Calculated properties

- KBaNbSe$_4$ [P2$_1$/m, no. 11]: r2SCAN+rVV10 average electron effective mass 1.20 m₀
- DyMnSi [Pnma, no. 62]: DFT-r2SCAN N(E$_F$) 0.73 per eV per atom
- CsKFe2Cl8 [C2/m]: r2SCAN+U+rVV10 formation energy per atom -1.5 eV atom⁻¹
- CaAuIn3 [P21/m]: DFT-r2SCAN ρ × λ (worst axis) 26.0 ×10⁻¹⁶ Ω m²